Computed values

Within r2SCAN ΔSCF, a Zn atom (neighbours O at 1.91, 1.95 and 2.01 Å; H at 1.66 Å; nearest metal Ga at 2.76 Å; 1.5 Å from the defect) at an O vacancy holding one H (charge +1; as H on metal; the missing O was bonded to 1 Ga and 3 Zn; nearest metals Zn at 1.5 Å, Zn at 2.1 Å, Zn at 2.1 Å, Ga at 2.4 Å and Zn at 3.4 Å) in amorphous GaZnO_x (Ga/Zn = 1/5) (remark: not checked against measurements; a learned potential made the glass; without the cell's charged background, about 0.2 eV higher per unit of positive charge) is found to have a Zn 2p core-level binding energy shift relative to the Zn average in the defect-free film of 0.70 eV.